r²SCAN predicts that EuHfS3 [Pnma, No. 62] (temp. 600 K) has a median mean free path of heat carriers of 8.5 nm, a thermal-conductivity-weighted median phonon group velocity of 2.1 km s⁻¹ and a median lifetime of the phonons responsible for heat conduction of 4.8 ps.

r²SCAN gives Ca2ZnN2 [I4/mmm, No. 139] (temp. 600 K) a median mean free path of heat carriers of 13 nm, a thermal-conductivity-weighted median phonon group velocity of 3.3 km s⁻¹ and a median lifetime of the phonons responsible for heat conduction of 3.7 ps.

r2SCAN+rVV10 gives CsRbCa2Bi2 [P4mm, No. 99] (temp. 300 K) a median mean free path of heat carriers of 14 nm, a thermal-conductivity-weighted median phonon group velocity of 1.5 km s⁻¹ and a median lifetime of the phonons responsible for heat conduction of 12 ps.

r²SCAN predicts that Cu3Au-type TaIr3 (temp. 600 K) has a median mean free path of heat carriers of 25 nm, a thermal-conductivity-weighted median phonon group velocity of 2.0 km s⁻¹ and a median lifetime of the phonons responsible for heat conduction of 13 ps.

r2SCAN+U gives NiIrTeO6 [P-31c, No. 163] (temp. 300 K) a median mean free path of heat carriers of 45 nm, a thermal-conductivity-weighted median phonon group velocity of 2.9 km s⁻¹ and a median lifetime of the phonons responsible for heat conduction of 14 ps.

r²SCAN gives Heusler Fe2VAl (temp. 600 K) a median mean free path of heat carriers of 29 nm, a thermal-conductivity-weighted median phonon group velocity of 3.6 km s⁻¹ and a median lifetime of the phonons responsible for heat conduction of 9.1 ps.

r²SCAN predicts that Nb2FeNiSn2 [I-42d, No. 122] (temp. 300 K) has a median mean free path of heat carriers of 61 nm, a thermal-conductivity-weighted median phonon group velocity of 2.9 km s⁻¹ and a median lifetime of the phonons responsible for heat conduction of 17 ps.

r²SCAN predicts that SrCeN2 [R-3m, No. 166] (temp. 300 K) has a median mean free path of heat carriers of 18 nm, a thermal-conductivity-weighted median phonon group velocity of 2.9 km s⁻¹ and a median lifetime of the phonons responsible for heat conduction of 5.9 ps.

r²SCAN gives AgV2O6 [P-1, No. 2] (temp. 300 K) a median mean free path of heat carriers of 10 nm, a thermal-conductivity-weighted median phonon group velocity of 2.9 km s⁻¹ and a median lifetime of the phonons responsible for heat conduction of 4.1 ps.

r2SCAN+U predicts that Mg6MnVO8 [P4/mmm, No. 123] (temp. 300 K) has a median mean free path of heat carriers of 130 nm, a thermal-conductivity-weighted median phonon group velocity of 5.3 km s⁻¹ and a median lifetime of the phonons responsible for heat conduction of 24 ps.

r2SCAN+rVV10 predicts that BaZnCl4 [Pbcn] (at 300 K) has a median mean free path of heat carriers of 8.5 nm, a thermal-conductivity-weighted median phonon group velocity of 1.5 km s⁻¹ and a median lifetime of the phonons responsible for heat conduction of 4.9 ps.

r2SCAN+U+rVV10 gives TlFeBr3 [Pnma, No. 62] (temp. 300 K) a median mean free path of heat carriers of 11 nm, a thermal-conductivity-weighted median phonon group velocity of 1.2 km s⁻¹ and a median lifetime of the phonons responsible for heat conduction of 8.3 ps.

r²SCAN predicts that DyMoO4F [P21/c, No. 14] (temp. 300 K) has a median mean free path of heat carriers of 25 nm, a thermal-conductivity-weighted median phonon group velocity of 2.4 km s⁻¹ and a median lifetime of the phonons responsible for heat conduction of 9.0 ps.

r²SCAN predicts that Gd2O3 [R-3c, No. 167] (temp. 300 K) has a median mean free path of heat carriers of 87 nm, a thermal-conductivity-weighted median phonon group velocity of 2.6 km s⁻¹ and a median lifetime of the phonons responsible for heat conduction of 29 ps.

r²SCAN predicts that KLa2NbO6 [C2/m] (at 600 K) has a median mean free path of heat carriers of 15 nm, a thermal-conductivity-weighted median phonon group velocity of 2.7 km s⁻¹ and a median lifetime of the phonons responsible for heat conduction of 4.6 ps.

r²SCAN predicts that GdAlO3 [R-3c, No. 167] (temp. 600 K) has a median mean free path of heat carriers of 1.3 nm, a thermal-conductivity-weighted median phonon group velocity of 3.3 km s⁻¹ and a median lifetime of the phonons responsible for heat conduction of 0.41 ps.